{"formula": "BeSi2B2", "sg": "P-4m2", "xc": "r²SCAN", "formation enthalpy [eV per atom]": 0.04}
{"formula": "cubic sodium tungsten bronze (WNaO3)", "xc": "r²SCAN+rVV10", "formation enthalpy [eV per atom]": -2.32}
{"formula": "orthorhombic AlNiKF6", "sg": "Imma, orthorhombic", "xc": "r²SCAN+U", "formation enthalpy [eV per atom]": -3.21}
{"formula": "SrLu2O4", "sg": "P2/m", "xc": "r²SCAN", "formation enthalpy [eV per atom]": -3.48}